DFT results

Within GGA-PBEsol, a neutral Ta vacancy in a sheet of PtTa2Se6 (27-atom cell) (remark: doubtful) is found to have a WF of 5.00 eV. A slab model of the (100) surface of V4Rh5 (≈8-Å-thick layer, film plane {110} in the underlying cubic frame) was studied in HSE12, where its WF equals 4.27 eV. A (110)-oriented surface of HfAlC2 (P4/mmm) (slab thickness = 9.0 Å) was studied in optB88-vdW, where its WF equals 4.49 eV. A slab model of the (100) surface of CaAu2GaAl (roughly 8 angstroms thick) was studied in HSEsol+SOC, where its WF equals 3.99 eV. A (010)-oriented surface of Ta3W2Mo2 (P-1) (slab thickness = 11.9 Å) was studied in rev-vdW-DF2, where its WF equals 4.43 eV. Within GGA-PBEsol, a (010)-oriented surface of Ba3Al2Ge4 (C2/m) (slab thickness = 6.5 Å) is found to have a WF of 3.23 eV. Within optB86b-vdW, a (110)-oriented surface of MnRh2Al (Fm-3m) (slab thickness = 4.2 Å) is found to have a WF of 4.86 eV. A (010)-oriented surface of V3W2Mo3 (Immm) (slab thickness = 10.9 Å) was studied in N12, where its WF equals 4.37 eV. A (10-10)-oriented surface of SrPt2CuSi2 (P-3m1) (slab thickness = 14.4 Å) was studied in r2SCAN+SOC, where its WF equals 4.40 eV. Within HSE, a (10-10) film of AuCu5 (about 12 Å thick ({11-20} on the underlying hexagonal axes), with Ag for the outermost Cu) is found to have a WF of 4.07 eV. A (100)-oriented surface of ordered YAs0.2Sb0.8 (I4/mmm) (slab thickness = 8.6 Å) was studied in GGA-PBEsol, where its WF equals 3.94 eV. Within r²SCAN, a (101)-oriented surface of ordered In0.5Ga0.5Te (I4/mcm) (slab thickness = 10.4 Å) is found to have a WF of 4.31 eV.